Calculated properties

Task: estimate the MS-PBEl result for Hf2Al (Cmcm).
Answer: volume 19.8 Å³ per atom